AuAg [Imma] was studied in MACE-MPA-0 (machine-learned potential), where its enthalpy of formation equals -0.06 eV per atom. In experiments on Ag0.5Au0.5 (alloy, Fm-3m), the formation enthalpy is -0.95 kcal/mol (solid solution).